{"compound": "Fe8Co7Ni", "space_group": "P4/mmm", "system": "at 3 GPa", "method": "DFT-PBE", "unit cell dimension a [angstrom]": 2.833, "c [angstrom]": 22.61, "ρ [g cm⁻³]": 8.401, "⟨dNN⟩ [angstrom]": 2.449, "shortest bond length from Co to its first coordination sphere [angstrom]": 2.438, "longest Co–neighbour distance in the first coordination sphere [angstrom]": 2.455}